First-principles data

When Li2GeS3 (Cmc21) is calculated with r2SCAN, without spin-orbit coupling, over all directions, the mean electron effective mass is 0.84 electron masses.
When RaAg2GeS4 (I222) is calculated with r2SCAN, without spin-orbit coupling, over all directions, the mean electron effective mass is 0.29 electron masses.
When Tl4CaO3 (R-3m) (carriers: both) is calculated with HSE06 with spin-orbit coupling where it matters, the mean electron effective mass is 0.30 electron masses.
We ran HSE06 with spin-orbit coupling where it matters on KZn4As2P (P4/mmm) and found that its mean electron effective mass is 0.25 electron masses.
When Na3BiSe3 (P213) (carriers: electrons) is calculated with HSE06 with spin-orbit coupling where it matters, the mean electron effective mass is 1.45 electron masses.
When HfTa2TeO10 (I-4m2) is calculated with r2SCAN, without spin-orbit coupling, over all directions, the mean electron effective mass is 0.73 electron masses.
When Ca2PbS3 (P-3m1) is calculated with r2SCAN+rVV10, the mean electron effective mass is 1.07 electron masses.
When ZrTeSe2 (Pm) is calculated with HSE06 with spin-orbit coupling where it matters, over all directions, the mean electron effective mass is 0.25 electron masses.
When Ba3PbS4 (Pm-3m) is calculated with r2SCAN+rVV10, the mean electron effective mass is 0.26 electron masses.
We ran r2SCAN, without spin-orbit coupling, over all directions on Sr3PbO4 (I-43m) and found that its mean electron effective mass is 0.68 electron masses.
When Li2CdGa2O5 (C222) is calculated with DFT-r2SCAN, the mean electron effective mass is 0.46 electron masses.
When SrPbSe2 (I41/amd) (carriers: both) is calculated with HSE06 with spin-orbit coupling where it matters, the mean electron effective mass is 0.28 electron masses.
We ran HSE06 with spin-orbit coupling where it matters, over all directions on In5As3Se3 (Pmm2) and found that its mean electron effective mass is 0.10 electron masses.
When Ag2MgTe2 (Fdd2) (carriers: both) is calculated with HSE06 with spin-orbit coupling where it matters, over all directions, the mean electron effective mass is 0.13 electron masses.
When ZnSi7P2 (P-4m2) (carriers: electrons) is calculated with HSE06 with spin-orbit coupling where it matters, over all directions, the mean electron effective mass is 0.60 electron masses.
When MoSeS (P-3m1) is calculated with HSE06 with spin-orbit coupling where it matters, over all directions, the mean electron effective mass is 0.65 electron masses.
We ran HSE06 with spin-orbit coupling where it matters on HgZn2SbI3 (Pmm2) (carriers: both) and found that its mean electron effective mass is 0.22 electron masses.
When α-GeSe (Pnma) (carriers: electrons) is calculated with HSE06 with spin-orbit coupling where it matters, over all directions, the mean electron effective mass is 0.11 electron masses.
When ordered MgSe0.75S0.25 (R-3m) is calculated with HSE06 with spin-orbit coupling where it matters, over all directions, the mean electron effective mass is 0.31 electron masses.
When Mg4HfN4 (I-4) is calculated with r2SCAN, without spin-orbit coupling, over all directions, the mean electron effective mass is 0.43 electron masses.
We ran HSE06 with spin-orbit coupling where it matters on berndtite (SnS2) (P-3m1) and found that its mean electron effective mass is 0.46 electron masses.
We ran r2SCAN+rVV10 on HgCdAsBr (P2/m) and found that its mean electron effective mass is 0.19 electron masses.
We ran r2SCAN+rVV10, without spin-orbit coupling, over all directions on Pb3Hf2O9F2 (C2/c) and found that its mean electron effective mass is 0.36 electron masses.
When AlSi4C4N (Pmn21) is calculated with HSE06 with spin-orbit coupling where it matters, over all directions, the mean electron effective mass is 0.34 electron masses.
We ran HSE06 with spin-orbit coupling where it matters, over all directions on ScAsSe2S (Pnma) and found that its mean electron effective mass is 0.65 electron masses.
When LuCl3 (R-3c) is calculated with r2SCAN, without spin-orbit coupling, over all directions, the mean electron effective mass is 0.92 electron masses.
We ran HSE06 with spin-orbit coupling where it matters, over all directions on ScAlCO (P3m1) and found that its mean electron effective mass is 0.57 electron masses.
We ran r2SCAN, without spin-orbit coupling, over all directions on RaBr2 (Fm-3m) and found that its mean electron effective mass is 0.33 electron masses.
When Sb4TeS5 (Pmn21) (carriers: electrons) is calculated with HSE06 with spin-orbit coupling where it matters, over all directions, the mean electron effective mass is 0.59 electron masses.
When CaCuP (P63/mmc) is calculated with HSE06 with spin-orbit coupling where it matters, over all directions, the mean electron effective mass is 0.73 electron masses.
When HfSn2S4 (Pnma) is calculated with r2SCAN+rVV10, without spin-orbit coupling, over all directions, the mean electron effective mass is 0.68 electron masses.
When Cd2TeS (R3m) (carriers: both) is calculated with HSE06 with spin-orbit coupling where it matters, over all directions, the mean electron effective mass is 0.14 electron masses.